{"formula": "BeGaAlSe4", "sg": "I-4, no. 82", "case": "ε_biax = -1.6% in the (001) plane", "xc": "HSE06 hybrid DFT", "(001) out-of-plane strain [%]": 1.420}